Computed values

Sc4Nb4Bi3As in No. 38 by SevenNet-l3i5 (machine-learned potential) => cell volume per atom 22.0 Å³/atom
Mg4Zn3O7 in No. 146, Ag_Zn, on 1 of 6 sublattice sites by DD-PBE0 => calculated gap between the highest occupied and lowest unoccupied levels 2.367 eV, total spin magnetic moment of the cell 1 μB, maximum local spin moment 0.462 μB
Ti2TaNbC4 in P4mm, (110) surface, 11.0 Å film by r2SCAN+SOC => electronic DOS in a window of about ±0.2 eV centered on the Fermi energy 0.285 states/eV per atom
TiNb4C4 in I4/m by GGA-PBEsol => electronic DOS in a window of about ±0.4 eV centered on the Fermi energy 0.433 states/eV per atom
HfTaC2 in No. 129, (100) surface plane, 8.0 Å thick layer by DFT-LDA => electronic DOS in a window of about ±0.2 eV centered on the Fermi energy 0.322 states/eV per atom
Hg2Zn3S4Se in No. 119, neutral Zn_Hg, 30-atom supercell, referenced to the pure elements by r2SCAN+SOC (remark: doubtful: it includes the strain energy of another functional's geometry) => ΔEf -1.37 eV
NpPd5Al2 in No. 139, In_Al, 25% In substitution by r2SCAN+SOC (remark: not the ground state) => electronic DOS in a window of about ±0.4 eV centered on the Fermi energy 0.442 states/eV per atom, total spin magnetic moment of the cell 6.797 μB, maximum local spin moment 3.488 μB, largest absolute orbital contribution to an atom's magnetic moment 1.801 μB
Si3Ge2Sn in No. 25, Bi_Sn (site 1 of 2), on 1 of 4 sublattice sites by r²SCAN => a 4.028 Å, b-axis lattice constant 4.041 Å, unit-cell parameter c 17.26 Å, ⟨dNN⟩ (dopant site, 4-fold coordination) 2.705 Å, change in average atomic volume 0.986 %
Na2Ti6O13 in C2/m by r²SCAN => a 15.10 Å, b-axis lattice constant 3.726 Å, unit-cell parameter c 9.203 Å
V3MoMn4 in No. 47 by r²SCAN => electronic DOS in a window of about ±0.4 eV centered on the Fermi energy 0.625 states/eV per atom
MgIr2Sn2 in Pmmn, neutral Mg vacancy, 30-atom cell, from the pure elements by r2SCAN+SOC (remark: doubtful: it includes the strain energy of another functional's geometry) => ΔEf 2.40 eV
MoPt5Cu4 in No. 123, (110) surface plane, 5.8 Å thick layer by r²SCAN => surface formation energy 2.19 J m-2
Ta2InSe2S2 in No. 44, (100) surface plane, 5.1 Å thick layer by r2SCAN+SOC => electronic DOS in a window of about ±0.2 eV centered on the Fermi energy 0.304 states/eV per atom
WO3 in No. 113, Fe_W, on 1 of 8 sublattice sites by GGA-PBEsol => calculated gap between the highest occupied and lowest unoccupied levels 0.000 eV
Ag2ZnIn in No. 139 by r²SCAN => cell volume per atom 17.8 Å³/atom
Si6GeSn5 in No. 8, Sb_Sn (site 3 of 5), on 1 of 15 sublattice sites by HSE => electronic DOS in a window of about ±0.4 eV centered on the Fermi energy 0.125 states/eV per atom